Calculated properties

Calculations on bismuthinite (Bi$_2$S$_3$) with RPBE (remark: it relaxed far from the starting structure; the highest polar mode's) yield a frequency of the q = 0 transverse optical mode of 295 cm-1.
With r²SCAN, we obtain for KF (space group Fm$\bar{3}$m, No. 225) a frequency of the q = 0 transverse optical mode of 193 cm-1. As measured, KF (Fm-3m) has a zone-centre TO phonon of 190 cm⁻¹ (cubic).
Calculations on zinc-blende AlP (space group F-43m) with SCAN yield a frequency of the q = 0 transverse optical mode of 443 cm-1. In experiments on it, the zone-centre TO phonon is 439 cm⁻¹ (sphalerite, 298 K).
With B3LYP, we obtain for CsCl-type CsI (space group Pm-3m) a frequency of the q = 0 transverse optical mode of 40.0 cm-1. When it is measured, the zone-centre TO phonon is 62 cm⁻¹ (infrared reflectivity oscillator fit).
With LAK, we obtain for rock-salt AgF (space group Fm-3m) a frequency of the q = 0 transverse optical mode of 184 cm-1. When it is measured, the zone-centre TO phonon is 5.1 THz (NaCl structure).
Calculations on zincblende AlN with rev-vdW-DF2 yield a frequency of the q = 0 transverse optical mode of 648 cm-1. Experiment gives it a zone-centre TO phonon of 655 cm⁻¹ (zincblende).
Calculations on rocksalt AgBr (space group Fm$\bar{3}$m, No. 225) with r²SCANh yield a frequency of the q = 0 transverse optical mode of 80.9 cm-1. Experiment gives it a zone-centre TO phonon of 79.6 cm⁻¹ (rock-salt).
Calculations on 1T-ZrS$_2$ with PBE0 (remark: the highest polar mode's) yield a frequency of the q = 0 transverse optical mode of 343 cm-1.
Calculations on InTe (space group Fm$\bar{3}$m, No. 225) with r²SCAN+D3 yield a frequency of the q = 0 transverse optical mode of 88.1 cm-1.
Calculations on rocksalt LiBr with HSEsol yield a frequency of the q = 0 transverse optical mode of 172 cm-1. As measured, LiBr (Fm-3m) has a zone-centre TO phonon of 170.9 cm⁻¹ (300 K).
Calculations on β-PbF$_2$ with rVV10 yield a frequency of the q = 0 transverse optical mode of 121 cm-1. When PbF2 (Fm-3m) is measured, the zone-centre TO phonon is 102 cm⁻¹ (fluorite, 298 K).
Calculations on ErPO$_4$ (space group I4$_1$/amd, No. 141) with B3LYP (remark: the highest polar mode's) yield a frequency of the q = 0 transverse optical mode of 1051 cm-1.